DFT results

We ran DFT (r2SCAN) on AgAlS2 [Pna21] and found that its formation energy is -0.93 eV/atom.

We ran DFT (r2SCAN) on monoclinic Pb<sub>2</sub>GeTe<sub>2</sub>Se [C2/c, no. 15] and found that its formation energy is -0.35 eV/atom.

When orthorhombic MoReSe<sub>4</sub> [Pmmn, no. 59] is calculated with r²SCAN+D3(BJ), the formation energy is -0.46 eV/atom.

We ran DFT-LDA on monoclinic GaAl<sub>2</sub>N<sub>2</sub>P [Cm, no. 8] (remark: doubtful: it includes the strain energy of another functional's geometry) and found that its formation energy is -0.79 eV/atom.

Measurements on PbO2 (P42/mnm) find a formation enthalpy of -66.3 kcal/mol (298 K). We ran hybrid DFT (HSE06) on orthorhombic PbO<sub>2</sub> (plumbic oxide) [Pnnm, no. 58] (remark: doubtful: it includes the strain energy of another functional's geometry) and found that its formation energy is -0.74 eV/atom.

When Li2AgAsSe3S [Cm] is calculated with DFT (PBEsol), the formation energy is -0.49 eV/atom.

We ran hybrid DFT (HSE06) on Mo2As2P [Cm] and found that its formation energy is -0.41 eV/atom.

We ran PET-OMat-S (machine-learned potential) on orthorhombic Hf<sub>8</sub>Au<sub>2</sub>SiGeC<sub>4</sub> [Imm2, no. 44] and found that its formation energy is -0.80 eV/atom.

We ran DFT (PBEsol) on rhombohedral AgInSeTe [R3m, no. 160] and found that its formation energy is -0.22 eV/atom.

We ran SevenNet-0 (machine-learned potential) on monoclinic Ca<sub>4</sub>SO<sub>3</sub>Cl<sub>4</sub> [C2, no. 5] (remark: doubtful: it includes the strain energy of another functional's geometry) and found that its formation energy is -2.11 eV/atom.

When monoclinic Ba<sub>2</sub>Bi<sub>5</sub>As [Cm, no. 8] is calculated with GAM (remark: doubtful: it includes the strain energy of another functional's geometry), the formation energy is -0.26 eV/atom.

When monoclinic Sn<sub>3</sub>Se<sub>4</sub> [C2/m, no. 12] is calculated with r²SCAN+rVV10, the formation energy is -0.40 eV/atom.

We ran AM05 on hexagonal Zr<sub>3</sub>Ti<sub>3</sub>GaSb<sub>2</sub> [P-62m, no. 189] (remark: doubtful: it includes the strain energy of another functional's geometry) and found that its formation energy is -0.68 eV/atom.

When SnPt2STe3Se2 [Cm] is calculated with rVV10 (remark: doubtful: it relaxed to a cell whose proportions differ from the given one's by over 8%), the formation energy is -0.28 eV/atom.

When monoclinic Hf<sub>2</sub>ZrSSe<sub>3</sub>Te<sub>2</sub> [Cm, no. 8] is calculated with optB88-vdW (remark: doubtful: it includes the strain energy of another functional's geometry), the formation energy is -1.34 eV/atom.

We ran SevenNet-l3i5 (machine-learned potential) on monoclinic Sr<sub>2</sub>Ba<sub>3</sub>CdPb<sub>2</sub>Te<sub>8</sub> [C2/m, no. 12] and found that its formation energy is -1.24 eV/atom.

We ran optPBE-vdW on tetragonal MgTi<sub>4</sub>Rh<sub>5</sub> [P4/mmm, no. 123] (remark: doubtful: it includes the strain energy of another functional's geometry) and found that its formation energy is -0.76 eV/atom.

When tetragonal Cs<sub>2</sub>CaI<sub>4</sub> [I4/mmm, no. 139] is calculated with PET-MAD-S 1.6 (machine-learned potential), the formation energy is -1.97 eV/atom.

When orthorhombic SrNi<sub>2</sub>Zn<sub>3</sub> [Cmcm, no. 63] is calculated with SevenNet-l3i5 (machine-learned potential), the formation energy is -0.28 eV/atom.

We ran DFT (r2SCAN) on tetragonal Zr<sub>2</sub>TiNi [P4mm, no. 99] and found that its formation energy is -0.17 eV/atom.

When hexagonal Hf<sub>2</sub>RuAl<sub>3</sub> [P6<sub>3</sub>/mmc, no. 194] is calculated with DFT (PBEsol), the formation energy is -0.57 eV/atom.

We ran LAK on tetragonal RbNaSe [P4/nmm, no. 129] (remark: doubtful: it includes the strain energy of another functional's geometry) and found that its formation energy is -1.29 eV/atom.

When cubic InSnBi [F-43m, no. 216] is calculated with hybrid DFT (HSE06) (remark: doubtful: it includes the strain energy of another functional's geometry), the formation energy is 0.14 eV/atom.

We ran DFT (PBEsol) on orthorhombic Ta<sub>6</sub>CN<sub>5</sub> [Amm2, no. 38] and found that its formation energy is -1.21 eV/atom.

When MgSc2Pd3 [P4/mmm] is calculated with hybrid DFT (HSE06) (remark: doubtful: it includes the strain energy of another functional's geometry), the formation energy is -1.00 eV/atom.

We ran DFT-LDA on a free-standing 2D crystal of monoclinic ZrSnSe<sub>4</sub> [P2<sub>1</sub>/m, no. 11] (1 layer) (remark: doubtful: it includes the strain energy of another functional's geometry) and found that its formation energy is -0.78 eV/atom.

When tetragonal HfTa<sub>2</sub>Al<sub>2</sub> [P4/mbm, no. 127] is calculated with r²SCAN+SOC (remark: doubtful: it includes the strain energy of another functional's geometry), the formation energy is -0.30 eV/atom.

When cubic Ca<sub>2</sub>RuAlO<sub>6</sub> [Fm-3m, no. 225] is calculated with r²SCAN+D3(BJ) (remark: not the ground state), the formation energy is -2.61 eV/atom.

When orthorhombic Zr<sub>5</sub>C<sub>4</sub>N [Immm, no. 71] is calculated with SCAN+rVV10 (remark: doubtful: it includes the strain energy of another functional's geometry), the formation energy is -1.29 eV/atom.

We ran hybrid DFT (HSE06) on orthorhombic PtNi<sub>2</sub> [Cmcm, no. 63] (remark: doubtful: it includes the strain energy of another functional's geometry) and found that its formation energy is -0.26 eV/atom.

When monoclinic Al<sub>2</sub>In<sub>4</sub>N<sub>4</sub>SbP [Cm, no. 8] is calculated with DFT (r2SCAN), the formation energy is -0.29 eV/atom.

When monoclinic Pd<sub>3</sub>Ag<sub>8</sub> [C2/m, no. 12] is calculated with DFT-LDA (remark: doubtful: it includes the strain energy of another functional's geometry), the formation energy is -0.02 eV/atom.